DFT results

compound; symmetry; theory; calculated band gap with SOC [eV]
FLa8NO8S2; P2/m, #10; HSE06; 3.25